[PBEsol+DMFT] C4H14Br2CoN2O6 (P2_1/c): largest lasting magnetic moment of any d shell in the paramagnetic regime = 2.866 μ_B, maximum equal-time d-shell moment = 2.889 μ_B
[PBEsol+DMFT] CoGe2F6 (P-1), lattice fixed to that of CrGe2F6: largest lasting magnetic moment of any d shell in the paramagnetic regime = 2.931 μ_B, maximum equal-time d-shell moment = 2.943 μ_B
[PBEsol+DMFT] Sc2CrIr9 (P4/mmm): largest lasting magnetic moment of any d shell in the paramagnetic regime = 0.589 μ_B, maximum equal-time d-shell moment = 2.157 μ_B, mass enhancement m*/m = 1.104
[PBEsol+DMFT] Fe5CoZn2 (Pbam): largest lasting magnetic moment of any d shell in the paramagnetic regime = 2.008 μ_B, maximum equal-time d-shell moment = 2.429 μ_B
[PBEsol+DMFT] Co4Pd3Fe2 (C2/m): largest lasting magnetic moment of any d shell in the paramagnetic regime = 2.483 μ_B, maximum equal-time d-shell moment = 2.743 μ_B
[PBEsol+DMFT] NaNbS2 (P-6m2), -3% biaxial strain in the (0001) plane: largest lasting magnetic moment of any d shell in the paramagnetic regime = 0.000 μ_B, maximum equal-time d-shell moment = 1.652 μ_B
[PBEsol+DMFT] CrSb2Se6 (R3): largest lasting magnetic moment of any d shell in the paramagnetic regime = 3.006 μ_B, maximum equal-time d-shell moment = 3.289 μ_B
[PBEsol+DMFT] 3R-MoSe2: largest lasting magnetic moment of any d shell in the paramagnetic regime = 0.000 μ_B, maximum equal-time d-shell moment = 1.756 μ_B